DFT results

Formula	Symmetry	Theory	Result
BaSr2SnSe4	P4/mmm	r²SCAN	calculated density 4.90 g/cm^3; ΔE vs. competing phases 63 meV per atom; E$_{coh}$ 4.23 eV atom⁻¹
KPtRhSb$_{2}$	P4/nmm, tetragonal	r²SCAN	formation energy per atom -0.5 eV atom⁻¹
CaMnTc2O6	Pmn21	r²SCAN+U	magnetic moment 0.0 Bohr magnetons per atom
InPd$_{2}$	Pnma, orthorhombic	r²SCAN	compression modulus 146 GPa
AgBaO$_{6}$RuTi	P4mm, tetragonal	r²SCAN	calculated density 6.54 g/cm^3; ΔE vs. competing phases 83 meV per atom; E$_{coh}$ 5.34 eV atom⁻¹
RbLaHf2O6	R32	r²SCAN	magnetic moment 0.0 Bohr magnetons per atom
O3-NaS$_{2}$V	-	r²SCAN	calculated density 3.19 g/cm^3; ΔE vs. competing phases -46 meV per atom; E$_{coh}$ 4.24 eV atom⁻¹
AuBiGa	Cmce, orthorhombic	r²SCAN	calculated density 11.27 g/cm^3; ΔE vs. competing phases 92 meV per atom; E$_{coh}$ 2.90 eV atom⁻¹; N(E$_{F}$) 0.41 per eV per atom